Calculated properties

crystal  space group  method  splitting of the top two valence bands [eV]
Rb3In(OH)6  R-3c  r²SCAN  0.00